DFT results

Calculations on tetragonal Sc3Ru2Ir in P4/mmm, tetragonal (fixed Sc3Ru2Ni cell) with r2SCAN yield a resistivity from phonons at 300 K (in the basal plane) of 4.751 μΩ cm, a resistivity from phonons at 300 K (along c) of 4.371 μΩ cm, an electron-phonon coupling constant λ of 0.173 and an electrons' mean free path at 300 K of 20.81 nm.
Calculations on Ti2TaSn in P4/mmm with r2SCAN yield a resistivity from phonons at 300 K (in the basal plane) of 28.57 μΩ cm, a resistivity from phonons at 300 K (along c) of 30.26 μΩ cm, an electron-phonon coupling constant λ of 0.366 and an electrons' mean free path at 300 K of 5.076 nm.
With r2SCAN, we obtain for tetragonal TaRuAl in I4mm, tetragonal (fixed MoRuAl cell) a resistivity from phonons at 300 K (in the basal plane) of 57.43 μΩ cm, a resistivity from phonons at 300 K (along c) of 47.14 μΩ cm, an electron-phonon coupling constant λ of 0.820 and an electrons' mean free path at 300 K of 3.288 nm.
Calculations on tetragonal ZrPdIn2 in P4/mmm, tetragonal with r2SCAN yield a resistivity from phonons at 300 K (in the basal plane) of 14.66 μΩ cm, a resistivity from phonons at 300 K (along c) of 13.47 μΩ cm, an electron-phonon coupling constant λ of 0.281 and an electrons' mean free path at 300 K of 11.00 nm.
Calculations on tetragonal ZrAgAl in I4mm, tetragonal with r2SCAN yield a resistivity from phonons at 300 K (in the basal plane) of 14.65 μΩ cm, a resistivity from phonons at 300 K (along c) of 18.91 μΩ cm, an electron-phonon coupling constant λ of 0.237 and an electrons' mean free path at 300 K of 11.29 nm.
With PBEsol, we obtain for rhombohedral LaAuSi2 in R-3m, rhombohedral (fixed LaRhSi2 cell) a resistivity from phonons at 300 K (in the basal plane) of 27.68 μΩ cm, a resistivity from phonons at 300 K (along c) of 34.62 μΩ cm, an electron-phonon coupling constant λ of 0.199 and an electrons' mean free path at 300 K of 16.61 nm.
Calculations on tetragonal Zr2Se in P4/nmm, tetragonal with PBEsol yield a resistivity from phonons at 300 K (in the basal plane) of 65.40 μΩ cm, a resistivity from phonons at 300 K (along c) of 183.8 μΩ cm, an electron-phonon coupling constant λ of 1.508 and an electrons' mean free path at 300 K of 2.937 nm.
With PBEsol, we obtain for tetragonal TiAg2Sb in P4/mmm, tetragonal (fixed TiCu2Sb cell) a resistivity from phonons at 300 K (in the basal plane) of 9.045 μΩ cm, a resistivity from phonons at 300 K (along c) of 14.26 μΩ cm, an electron-phonon coupling constant λ of 0.143 and an electrons' mean free path at 300 K of 14.08 nm.
With r2SCAN, we obtain for tetragonal Zr4Mo in I4/m, tetragonal (fixed Ti4Mo cell) a resistivity from phonons at 300 K (in the basal plane) of 38.96 μΩ cm, a resistivity from phonons at 300 K (along c) of 29.78 μΩ cm, an electron-phonon coupling constant λ of 1.189 and an electrons' mean free path at 300 K of 2.278 nm.
With PBEsol, we obtain for trigonal Sc2S in P-3m1, trigonal a resistivity from phonons at 300 K (in the basal plane) of 47.40 μΩ cm, a resistivity from phonons at 300 K (along c) of 42.70 μΩ cm, an electron-phonon coupling constant λ of 0.235 and an electrons' mean free path at 300 K of 4.620 nm.
Calculations on ZrTa2Al4 in I4/mmm with r2SCAN (remark: doubtful) yield a resistivity from phonons at 300 K (in the basal plane) of 39.32 μΩ cm, an electron-phonon coupling constant λ of 0.168 and an electrons' mean free path at 300 K of 14.20 nm.
Calculations on trigonal ordered Ta0.5Nb0.5SiC2 in P3m1, trigonal with r2SCAN yield a resistivity from phonons at 300 K (in the basal plane) of 108.8 μΩ cm, a resistivity from phonons at 300 K (along c) of 96.64 μΩ cm, an electron-phonon coupling constant λ of 0.813 and an electrons' mean free path at 300 K of 2.723 nm.
Calculations on tetragonal ScGeS in P4/nmm, tetragonal with r2SCAN yield a resistivity from phonons at 300 K (in the basal plane) of 15.43 μΩ cm, a resistivity from phonons at 300 K (along c) of 288.6 μΩ cm, an electron-phonon coupling constant λ of 0.670 and an electrons' mean free path at 300 K of 6.663 nm.
Calculations on tetragonal Y2IrNiB2N2 in P-4m2, tetragonal with r2SCAN yield a resistivity from phonons at 300 K (in the basal plane) of 31.91 μΩ cm, a resistivity from phonons at 300 K (along c) of 24.35 μΩ cm, an electron-phonon coupling constant λ of 0.615 and an electrons' mean free path at 300 K of 6.139 nm.
With r2SCAN, we obtain for Ta2ZrN3 in P-62c a resistivity from phonons at 300 K (in the basal plane) of 34.49 μΩ cm, a resistivity from phonons at 300 K (along c) of 21.27 μΩ cm, an electron-phonon coupling constant λ of 0.353 and an electrons' mean free path at 300 K of 8.158 nm.
With r2SCAN, we obtain for rhombohedral TaV5C3 in R3, rhombohedral (fixed TaNb5C3 cell) (remark: doubtful) a resistivity from phonons at 300 K (in the basal plane) of 176.2 μΩ cm, a resistivity from phonons at 300 K (along c) of 192.2 μΩ cm, an electron-phonon coupling constant λ of 0.576 and an electrons' mean free path at 300 K of 1.614 nm.